* ferroelectric LiNbO3 (space group R3c), Si on Li's site: r²SCAN with HSE06 band edges + a polaron self-interaction correction E_ZPL (hole capture, initial charge +2) 4.32 eV, Franck–Condon relaxation energy on hole trapping by the +2 charge state 0.66 eV, mean phonon energy Eph for capture of a hole by the +2 charge state 87 meV, Huang–Rhys factor S (lower bound, hole capture, q = +2) 7.6, classical barrier height Eb for nonradiative h⁺ capture at q = +2 5.06 eV, emission linewidth at 300 K for hole capture by the +2 charge state 0.58 eV
* wurtzite gallium(III) nitride (space group P6_3mc, No. 186), interstitial Fe atom: HSE06 (remark: a lower state may be missing; this method missed its lab check on levels) E_ZPL (hole capture, initial charge +1) 1.78 eV, Franck–Condon relaxation energy on hole trapping by the +1 charge state 0.61 eV, mean phonon energy Eph for capture of a hole by the +1 charge state 70 meV, Huang–Rhys factor S (lower bound, hole capture, q = +1) 8.6, classical barrier height Eb for nonradiative h⁺ capture at q = +1 0.57 eV, emission peak energy for radiative hole capture in charge state +1 1.18 eV
* 2H-tungsten(IV) selenide (space group P6_3/mmc, No. 194), Cr incorporated on the W sublattice: DD-RSH-CAM (remark: this method missed its lab check on levels) E_ZPL (hole capture, initial charge -1) 0.87 eV, Franck–Condon relaxation energy on hole trapping by the -1 charge state 0.09 eV, mean phonon energy Eph for capture of a hole by the -1 charge state 19 meV, Huang–Rhys factor S (lower bound, hole capture, q = -1) 4.9, classical barrier height Eb for nonradiative h⁺ capture at q = -1 1.71 eV, emission peak energy for radiative hole capture in charge state -1 0.78 eV
* cubic dysprosium(III) oxide (space group Ia-3, No. 206), Zr incorporated on the Dy sublattice, at the 8a Wyckoff position with 6 O nearest neighbours, average distance 2.28 Å: r²SCAN with HSE06 band edges + a polaron self-interaction correction (remark: this method missed its lab check on levels) E_ZPL (hole capture, initial charge 0) 4.50 eV, Franck–Condon relaxation energy on hole trapping by the 0 charge state 1.02 eV, mean phonon energy Eph for capture of a hole by the 0 charge state 61 meV, Huang–Rhys factor S (lower bound, hole capture, q = 0) 16.6, classical barrier height Eb for nonradiative h⁺ capture at q = 0 2.96 eV, emission linewidth at 300 K for hole capture by the 0 charge state 0.65 eV
* 3R-molybdenum(IV) sulfide (space group R3m, No. 160), H incorporated on the S sublattice, at the 3a Wyckoff position with 3 Mo nearest neighbours, average distance 2.40 Å: HSE06 (remark: this method missed its lab check on levels) ZPL position for electron capture by a center of charge 0 0.73 eV, Franck-Condon shift dFC for capture of an electron by a center of charge 0 0.09 eV, mean phonon energy Eph for capture of an electron by the 0 charge state 44 meV, Huang–Rhys factor (lower bound) for electron capture in the 0 charge state 2.0, classical activation energy for non-radiative electron capture by a centre of charge 0 1.17 eV, luminescence band maximum for radiative capture of an electron by the defect with charge 0 0.64 eV
* tungstenite (tungsten disulphide) (space group P6_3/mmc, No. 194), interstitial B atom: DD-RSH-CAM (remark: a lower state may be missing; a charge may not be stable; this method missed its lab check on levels) ZPL position for electron capture by a center of charge 0 1.07 eV, Franck-Condon shift dFC for capture of an electron by a center of charge 0 0.05 eV, luminescence band maximum for radiative capture of an electron by the defect with charge 0 1.03 eV, emission FWHM at 300 K for electron capture in charge state 0 0.12 eV
* ζ-niobia, interstitial Al atom: r²SCAN with HSE06 band edges + a polaron self-interaction correction (remark: a lower state may be missing) E_ZPL (hole capture, initial charge +2) 3.45 eV, Franck–Condon relaxation energy on hole trapping by the +2 charge state 0.77 eV, mean phonon energy Eph for capture of a hole by the +2 charge state 84 meV, Huang–Rhys factor S (lower bound, hole capture, q = +2) 9.2, classical barrier height Eb for nonradiative h⁺ capture at q = +2 2.34 eV, emission linewidth at 300 K for hole capture by the +2 charge state 0.62 eV
* cubic aluminium arsenide, Pd incorporated on the Al sublattice: HSE06 ZPL position for electron capture by a center of charge 0 1.28 eV, Franck-Condon shift dFC for capture of an electron by a center of charge 0 0.16 eV, mean phonon energy Eph for capture of an electron by the 0 charge state 37 meV, Huang–Rhys factor (lower bound) for electron capture in the 0 charge state 4.5, classical activation energy for non-radiative electron capture by a centre of charge 0 1.88 eV, luminescence band maximum for radiative capture of an electron by the defect with charge 0 1.11 eV